Calculated properties

Within r2SCAN, triclinic Ga6PNAs3Sb [P1, #1] is found to have a N(E) within ~0.4 eV of E_F of 0.058 states/eV per atom.